First-principles data

Crystal  System  Theory  Remark  H(298 K) − ΣH(free reactants, 298 K) [kJ/mol]
reactant complex of the gas-phase silylation Cu(iPr-amd) + SiH2Cl2 → Cu(SiHCl2) + HiPr-amd  singlet; HiPr-amd: N,N'-diisopropylacetamidine, iPr-amd: N,N'-diisopropylacetamidinate  PW6B95-D3(BJ)//ωB97X-D3(BJ)  not checked against measurements  -87.9